First-principles data

HSE06 + transition-state theory with r2SCAN prefactors gives an O vacancy in amorphous InGaZnO4 (cooled at 3 K/ps) (168-atom sample no. 3) (remark: a learned potential made the glass; not checked against measurements) a log10 of the defect's diffusivity in cm²/s (charge +2, at 100 °C) of -18.9, a log10 of the defect's diffusivity in cm²/s (charge +2, at 200 °C) of -15.1, a log10 of the defect's diffusivity in cm²/s (charge +2, at 300 °C) of -12.7 and a log10 of the defect's diffusivity in cm²/s (charge +2, at 400 °C) of -11.0.